DFT results

MgZr2O5 [Cmcm]
functional: r²SCAN
first-neighbor distance r(Zr–O): 1.98 angstrom
first-neighbor distance r(Mg–O): 2.01 angstrom

LaInTe2 [Amm2]
functional: r²SCAN+rVV10
first-neighbor distance r(In–Te): 2.85 angstrom
first-neighbor distance r(La–Te): 3.31 angstrom

Cs2PoI6 [Fm-3m]
functional: r²SCAN+rVV10
first-neighbor distance r(Po–I): 3.00 angstrom
first-neighbor distance r(Cs–I): 4.17 angstrom

Ba5HfN4F2 [Amm2]
functional: r²SCAN
first-neighbor distance r(Hf–N): 2.08 angstrom
first-neighbor distance r(Ba–N): 2.56 angstrom
first-neighbor distance r(Ba–F): 2.71 angstrom

magnesium metasilicate post-perovskite [Cmcm]
functional: r²SCAN
first-neighbor distance r(Si–O): 1.79 angstrom
first-neighbor distance r(Mg–O): 2.03 angstrom

antifluorite lithium selenide
functional: r²SCAN
first-neighbor distance r(Li–Se): 2.59 angstrom

ZnMo2O7 [P21]
functional: r²SCAN
first-neighbor distance r(Mo–O): 1.73 angstrom
first-neighbor distance r(Zn–O): 1.96 angstrom

BaCe2CoS5 [I4/mcm]
functional: r²SCAN
first-neighbor distance r(Co–S): 2.25 angstrom
first-neighbor distance r(Ce–S): 2.81 angstrom
first-neighbor distance r(Ba–S): 3.38 angstrom

Sr4MnRuO8 [Cmmm]
functional: r²SCAN+U
first-neighbor distance r(Ru–O): 1.92 angstrom
first-neighbor distance r(Mn–O): 1.94 angstrom
first-neighbor distance r(Sr–O): 2.44 angstrom

PZO (PbZrO3) [I4/mcm]
functional: r²SCAN
first-neighbor distance r(Zr–O): 2.10 angstrom
first-neighbor distance r(Pb–O): 2.64 angstrom

NaGdO2 [I41/amd]
functional: r²SCAN
first-neighbor distance r(Gd–O): 2.32 angstrom
first-neighbor distance r(Na–O): 2.34 angstrom

Hf2MoO6 [P-1]
functional: r²SCAN+U
first-neighbor distance r(Mo–O): 2.01 angstrom
first-neighbor distance r(Hf–O): 2.07 angstrom

BiCuSe2 [Pnma]
functional: r²SCAN+rVV10
first-neighbor distance r(Cu–Se): 2.38 angstrom
first-neighbor distance r(Bi–Se): 2.70 angstrom

Ba4SiP4 [P-43n]
functional: r²SCAN+rVV10
first-neighbor distance r(Si–P): 2.29 angstrom
first-neighbor distance r(Ba–P): 3.28 angstrom
first-neighbor distance r(Ba–Si): 3.29 angstrom

Al2IrO6 [P42/mnm]
functional: r²SCAN
first-neighbor distance r(Al–O): 1.87 angstrom
first-neighbor distance r(Ir–O): 1.89 angstrom

Ca2MgFe(CO3)4 [P-1]
functional: r²SCAN+U
first-neighbor distance r(C–O): 1.28 angstrom
first-neighbor distance r(Mg–O): 2.09 angstrom
first-neighbor distance r(Fe–O): 2.12 angstrom
first-neighbor distance r(Ca–O): 2.34 angstrom